Simulation summary

r2SCAN predicts that a vacancy on the Al sublattice in rhombohedral LaAlO3 in R-3c (net spin moment: 1 μB for charge -2, 0 μB for charge -3) (remark: one charge is never the lowest (negative U); such values missed their lab check) has an effective phonon energy ħΩ in charge state -2, along the -2/-3 configuration coordinate of 24 meV, a structural relaxation energy of the q = -3 state from the atomic positions of the q = -2 state of 0.45 eV, a S_HR in charge state -3, from the geometry of charge state -2 of 8.4, an effective phonon energy ħΩ in charge state -3, along the -2/-3 configuration coordinate of 28 meV and a full width at half maximum of the emission band at 0 K for electron capture at charge -2 of 0.40 eV. r2SCAN gives Zn substituting for Ti in anatase TiO2 in I4_1/amd (net spin moment: 1 μB for charge -1, 0 μB for charge -2) (remark: one charge is never the lowest (negative U); such values missed their lab check) an effective phonon energy ħΩ in charge state -1, along the -1/-2 configuration coordinate of 35 meV, a structural relaxation energy of the q = -2 state from the atomic positions of the q = -1 state of 1.26 eV, a S_HR in charge state -2, from the geometry of charge state -1 of 26, an effective phonon energy ħΩ in charge state -2, along the -1/-2 configuration coordinate of 43 meV and a full width at half maximum of the emission band at 0 K for electron capture at charge -1 of 0.60 eV. DD-r2SCAN predicts that Sc on Hf's site in HfZrO4 in Pc (net spin 1 μB at charge 0 and 0 μB at charge -1) (remark: the same atoms are lower as another defect; such values missed their lab check) has an effective phonon energy ħΩ in charge state 0, along the 0/-1 configuration coordinate of 32 meV, a structural relaxation energy of the q = -1 state from the atomic positions of the q = 0 state of 1.35 eV, a S_HR in charge state -1, from the geometry of charge state 0 of 34, an effective phonon energy ħΩ in charge state -1, along the 0/-1 configuration coordinate of 35 meV and a full width at half maximum of the emission band at 0 K for electron capture at charge 0 of 0.57 eV.